DFT results

Task: estimate the vdW-DF2 result for O2 on Ir(111) bearing a (2×2) quarter layer of O at fcc sites (non-dissociative adsorption, θ = 0.98 nm⁻²).
Answer: shortest bond from adsorbate O to surface Ir 2.03 Å